First-principles data

harmonic transition-state theory on rev-vdW-DF2 run on NO* + * → N* + O* on Ru(0001), with * a surface site (remark: this method missed its lab check on barriers) finished: log10 of the rate constant of the forward reaction in s⁻¹ at 200 °C = 3.7, log10 of the rate constant of the forward reaction in s⁻¹ at 300 °C = 5.3, log10 of the rate constant of the forward reaction in s⁻¹ at 400 °C = 6.4, common logarithm of the rate constant of the back reaction in s⁻¹ per site, at 300 °C and unit coverages = -14.8
harmonic transition-state theory on r2SCAN+rVV10//rev-vdW-DF2 run on CHC* → CH* + C* step on the tetragonal WSi2(112) surface with Si termination (remark: the same calculation in rev-vdW-DF2 missed its lab check on barriers; a much lower path may exist) finished: log10 of the rate constant of the forward reaction in s⁻¹ at 200 °C = -9.9, log10 of the rate constant of the forward reaction in s⁻¹ at 300 °C = -5.9, log10 of the rate constant of the forward reaction in s⁻¹ at 400 °C = -3.0
harmonic transition-state theory on r2SCAN+rVV10//rev-vdW-DF2 run on the reaction MoCp2Cl2* + SiH3* → MoCp2Cl* + SiH3Cl* on Mo(110) (remark: the same calculation in rev-vdW-DF2 missed its lab check on barriers; the barrier may be far too high, as the path may not begin at the reactant's lowest pose; only an estimate, as no saddle converged) finished: lg(kf/s⁻¹) at 200 °C, site-normalised, unit coverages = -4.5, lg(kf/s⁻¹) at 300 °C, site-normalised, unit coverages = -1.4, lg(kf/s⁻¹) at 400 °C, site-normalised, unit coverages = 0.9, common logarithm of the rate constant of the back reaction in s⁻¹ per site, at 300 °C and unit coverages = -22.4
harmonic transition-state theory on r2SCAN+rVV10//rev-vdW-DF2 run on the reaction Ta(NH2)Br3* + H* → Ta(NH2)Br2* + HBr* on N-terminated ε-TaN(10-11) (remark: the same calculation in rev-vdW-DF2 missed its lab check on barriers; the surface itself rearranges; only an estimate, as no saddle converged) finished: lg(kf/s⁻¹) at 200 °C, site-normalised, unit coverages = -53.7, lg(kf/s⁻¹) at 300 °C, site-normalised, unit coverages = -41.9, lg(kf/s⁻¹) at 400 °C, site-normalised, unit coverages = -33.7, common logarithm of the rate constant of the back reaction in s⁻¹ per site, at 300 °C and unit coverages = -23.5
harmonic transition-state theory on RPBE//rev-vdW-DF2 run on the reaction CO* → C* + O* on Si-terminated C54-TiSi2(111) precovered with 13.2 Si per nm², 1.36 nm² cell (remark: the surface itself rearranges; the search may have missed a lower arrangement of the layer) finished: log10 of the rate constant of the forward reaction in s⁻¹ at 200 °C = 9.5, log10 of the rate constant of the forward reaction in s⁻¹ at 300 °C = 10.2, log10 of the rate constant of the forward reaction in s⁻¹ at 400 °C = 10.6, common logarithm of the rate constant of the back reaction in s⁻¹ per site, at 300 °C and unit coverages = -1.5, log10 of the probability of reaction per surface impingement from the gas at 300 °C = -7.0
harmonic transition-state theory on r2SCAN+rVV10//rev-vdW-DF2 run on reaction Hdmap* → dmap* + H* on Ni-terminated δ-Ni2Si(100) (axes b < a < c), Hdmap: 1-dimethylamino-2-propanol, dmap: 1-dimethylamino-2-propoxide (remark: the same calculation in rev-vdW-DF2 missed its lab check on barriers) finished: log10 of the rate constant of the forward reaction in s⁻¹ at 200 °C = 4.5, log10 of the rate constant of the forward reaction in s⁻¹ at 300 °C = 5.9, log10 of the rate constant of the forward reaction in s⁻¹ at 400 °C = 6.9, common logarithm of the rate constant of the back reaction in s⁻¹ per site, at 300 °C and unit coverages = 1.4, log10 of the probability of reaction per surface impingement from the gas at 300 °C = 0.0
harmonic transition-state theory on RPBE//rev-vdW-DF2 run on the reaction NH2* → NH* + H* on Mo/Si-terminated tetragonal MoSi2(110) (remark: a much lower path may exist) finished: log10 of the rate constant of the forward reaction in s⁻¹ at 200 °C = 1.7, log10 of the rate constant of the forward reaction in s⁻¹ at 300 °C = 3.7, log10 of the rate constant of the forward reaction in s⁻¹ at 400 °C = 5.2, common logarithm of the rate constant of the back reaction in s⁻¹ per site, at 300 °C and unit coverages = 0.3
harmonic transition-state theory on RPBE//rev-vdW-DF2 run on acetylacetonate release AlH(acac)* → AlH* + acac* on iridium (111), acac: acetylacetonate (remark: the barrier may be far too high, as the path may not begin at the reactant's lowest pose; DFT didn't follow the whole path) finished: log10 of the rate constant of the forward reaction in s⁻¹ at 200 °C = -16.2, log10 of the rate constant of the forward reaction in s⁻¹ at 300 °C = -11.2, log10 of the rate constant of the forward reaction in s⁻¹ at 400 °C = -7.6, common logarithm of the rate constant of the back reaction in s⁻¹ per site, at 300 °C and unit coverages = 10.5
harmonic transition-state theory on RPBE//rev-vdW-DF2 run on dissociation of adsorbed HCHO into HCO* and H* on Si-terminated CoSi2(111) finished: log10 of the rate constant of the forward reaction in s⁻¹ at 200 °C = 7.7, log10 of the rate constant of the forward reaction in s⁻¹ at 300 °C = 8.7, log10 of the rate constant of the forward reaction in s⁻¹ at 400 °C = 9.4, common logarithm of the rate constant of the back reaction in s⁻¹ per site, at 300 °C and unit coverages = 6.4, log10 of the probability of reaction per surface impingement from the gas at 300 °C = -4.9
harmonic transition-state theory on rev-vdW-DF2 run on Al(N(CH3)2)2* + Ti(CH3)Cl3* → Al(N(CH3)2)2Cl* + Ti(CH3)Cl2* on the Al-terminated γ-TiAl(110) surface (remark: this method missed its lab check on barriers; close to its periodic image, so may depend on the cell's size; a lower minimum lies just before the saddle) finished: lg(kf/s⁻¹) at 200 °C, site-normalised, unit coverages = 7.3, lg(kf/s⁻¹) at 300 °C, site-normalised, unit coverages = 8.4, lg(kf/s⁻¹) at 400 °C, site-normalised, unit coverages = 9.1
harmonic transition-state theory on rev-vdW-DF2 run on the reaction RhCl2* → RhCl* + Cl* on Rh(111) precovered with 15.9 Si per nm², 1.01 nm² cell (remark: this method missed its lab check on clean surfaces' barriers; a bond is so stretched that an adsorbate may be little more than its pieces) finished: log10 of the rate constant of the forward reaction in s⁻¹ at 200 °C = 9.2, log10 of the rate constant of the forward reaction in s⁻¹ at 300 °C = 9.8, log10 of the rate constant of the forward reaction in s⁻¹ at 400 °C = 10.2
harmonic transition-state theory on rev-vdW-DF2 run on dissociation of adsorbed SiH2Br2 into SiH2Br* and Br* on Si-terminated Mo3Si(110) (remark: this method missed its lab check on barriers; it probably has a faster way to split) finished: log10 of the rate constant of the forward reaction in s⁻¹ at 200 °C = 10.2, log10 of the rate constant of the forward reaction in s⁻¹ at 300 °C = 10.6, log10 of the rate constant of the forward reaction in s⁻¹ at 400 °C = 10.9, common logarithm of the rate constant of the back reaction in s⁻¹ per site, at 300 °C and unit coverages = 9.3, log10 of the probability of reaction per surface impingement from the gas at 300 °C = 0.0
harmonic transition-state theory on r2SCAN+rVV10//rev-vdW-DF2 run on reaction Al(N(CH3)2)3* → Al(N(CH3)2)2* + N(CH3)2* on Al/Rh-terminated RhAl(110) precovered with 12.4 F per nm², periodic surface cell of 1.77 square nanometres (remark: the same calculation in rev-vdW-DF2 missed its lab check on clean surfaces' barriers; the surface itself rearranges; the layer rearranges into a higher form than its reference, and a lower one may exist; an adsorbed state may be short-lived; the layer has a lower arrangement that the search missed; the layer rearranges into a lower form than its reference; may include a further rebuilding of the surface; may be too fast, as any rise to the separated fragments isn't counted) finished: log10 of the rate constant of the forward reaction in s⁻¹ at 200 °C = 8.6, log10 of the rate constant of the forward reaction in s⁻¹ at 300 °C = 9.2, log10 of the rate constant of the forward reaction in s⁻¹ at 400 °C = 9.7
harmonic transition-state theory on RPBE//rev-vdW-DF2 run on the reaction AlH3(N(CH3)3)* → AlH2(N(CH3)3)* + H* on Al/Ni-terminated NiAl(110) finished: log10 of the rate constant of the forward reaction in s⁻¹ at 200 °C = 12.4, log10 of the rate constant of the forward reaction in s⁻¹ at 300 °C = 12.5, log10 of the rate constant of the forward reaction in s⁻¹ at 400 °C = 12.6, common logarithm of the rate constant of the back reaction in s⁻¹ per site, at 300 °C and unit coverages = 11.4, log10 of the probability of reaction per surface impingement from the gas at 300 °C = 0.0
harmonic transition-state theory on optB88-vdW//rev-vdW-DF2 run on surface reaction CH3CHCHC_ads → CH3CCHC_ads + H_ads on NiSi(010) terminated by both Ni and Si atoms (axis convention b < a < c) (remark: the same calculation in rev-vdW-DF2 missed its lab check on barriers) finished: log10 of the rate constant of the forward reaction in s⁻¹ at 200 °C = 0.0, log10 of the rate constant of the forward reaction in s⁻¹ at 300 °C = 2.3, log10 of the rate constant of the forward reaction in s⁻¹ at 400 °C = 3.9, common logarithm of the rate constant of the back reaction in s⁻¹ per site, at 300 °C and unit coverages = 2.4
harmonic transition-state theory on RPBE//rev-vdW-DF2 run on decomposition of adsorbed PF to adsorbed atomic F and P on silicon-terminated PtSi(011) (b < a < c axis convention) finished: log10 of the rate constant of the forward reaction in s⁻¹ at 200 °C = 8.5, log10 of the rate constant of the forward reaction in s⁻¹ at 300 °C = 9.2, log10 of the rate constant of the forward reaction in s⁻¹ at 400 °C = 9.6, common logarithm of the rate constant of the back reaction in s⁻¹ per site, at 300 °C and unit coverages = -1.6
harmonic transition-state theory on optB88-vdW//rev-vdW-DF2 run on Al(N(CH3)2)2(Me-amd)* → Al(N(CH3)2)2* + Me-amd* on the Al/Ir-terminated IrAl(110) surface, Me-amd: N,N'-dimethylacetamidinate (remark: the same calculation in rev-vdW-DF2 missed its lab check on barriers) finished: log10 of the rate constant of the forward reaction in s⁻¹ at 200 °C = 5.4, log10 of the rate constant of the forward reaction in s⁻¹ at 300 °C = 6.8, log10 of the rate constant of the forward reaction in s⁻¹ at 400 °C = 7.8, common logarithm of the rate constant of the back reaction in s⁻¹ per site, at 300 °C and unit coverages = 4.5, log10 of the probability of reaction per surface impingement from the gas at 300 °C = 0.0
harmonic transition-state theory on r2SCAN+rVV10//rev-vdW-DF2 run on reaction Mo(NH3)(Cp)* → Mo(Cp)* + NH3* on Mo/N-terminated β-Mo2N(001) (remark: the same calculation in rev-vdW-DF2 missed its lab check on barriers) finished: log10 of the rate constant of the forward reaction in s⁻¹ at 200 °C = 13.0, log10 of the rate constant of the forward reaction in s⁻¹ at 300 °C = 13.1, log10 of the rate constant of the forward reaction in s⁻¹ at 400 °C = 13.1
harmonic transition-state theory on optB88-vdW//rev-vdW-DF2 run on dissociation of adsorbed CH3C into CH2C* and H* on Al-terminated RuAl(100) (remark: the same calculation in rev-vdW-DF2 missed its lab check on barriers) finished: log10 of the rate constant of the forward reaction in s⁻¹ at 200 °C = 6.8, log10 of the rate constant of the forward reaction in s⁻¹ at 300 °C = 7.9, log10 of the rate constant of the forward reaction in s⁻¹ at 400 °C = 8.6, common logarithm of the rate constant of the back reaction in s⁻¹ per site, at 300 °C and unit coverages = 8.2
harmonic transition-state theory on r2SCAN+rVV10//rev-vdW-DF2 run on scandium–ligand bond scission Sc(N(CH3)2)* → Sc* + N(CH3)2* on Al/Sc-terminated Al3Sc(111) (remark: the same calculation in rev-vdW-DF2 missed its lab check on barriers) finished: log10 of the rate constant of the forward reaction in s⁻¹ at 200 °C = -2.4, log10 of the rate constant of the forward reaction in s⁻¹ at 300 °C = 0.3, log10 of the rate constant of the forward reaction in s⁻¹ at 400 °C = 2.3, common logarithm of the rate constant of the back reaction in s⁻¹ per site, at 300 °C and unit coverages = 9.4
harmonic transition-state theory on RPBE//rev-vdW-DF2 run on Langmuir–Hinshelwood step SiF* + H* → HF* + Si* on Si-terminated NbSi2(10-12) finished: lg(kf/s⁻¹) at 200 °C, site-normalised, unit coverages = -11.0, lg(kf/s⁻¹) at 300 °C, site-normalised, unit coverages = -6.8, lg(kf/s⁻¹) at 400 °C, site-normalised, unit coverages = -3.8, common logarithm of the rate constant of the back reaction in s⁻¹ per site, at 300 °C and unit coverages = 6.2
harmonic transition-state theory on r2SCAN+rVV10//rev-vdW-DF2 run on reaction NH* + O* → OH* + N* on Al-terminated Al3Ti(110) (remark: the same calculation in rev-vdW-DF2 missed its lab check on barriers) finished: lg(kf/s⁻¹) at 200 °C, site-normalised, unit coverages = 0.6, lg(kf/s⁻¹) at 300 °C, site-normalised, unit coverages = 2.9, lg(kf/s⁻¹) at 400 °C, site-normalised, unit coverages = 4.5, common logarithm of the rate constant of the back reaction in s⁻¹ per site, at 300 °C and unit coverages = 13.1
harmonic transition-state theory on r2SCAN+rVV10//rev-vdW-DF2 run on CHCHCHCHCHCH* → CHCHCHCHCHC* + H* on Co(0001) (remark: the same calculation in rev-vdW-DF2 missed its lab check on barriers; its magnetic state may differ from rev-vdW-DF2's) finished: log10 of the rate constant of the forward reaction in s⁻¹ at 200 °C = 7.0, log10 of the rate constant of the forward reaction in s⁻¹ at 300 °C = 8.2, log10 of the rate constant of the forward reaction in s⁻¹ at 400 °C = 8.9, common logarithm of the rate constant of the back reaction in s⁻¹ per site, at 300 °C and unit coverages = 8.3
harmonic transition-state theory on rev-vdW-DF2 run on SiF2CH3* → SiFCH3* + F* on W(110) (remark: this method missed its lab check on barriers) finished: log10 of the rate constant of the forward reaction in s⁻¹ at 200 °C = 7.5, log10 of the rate constant of the forward reaction in s⁻¹ at 300 °C = 8.4, log10 of the rate constant of the forward reaction in s⁻¹ at 400 °C = 9.1, common logarithm of the rate constant of the back reaction in s⁻¹ per site, at 300 °C and unit coverages = 9.3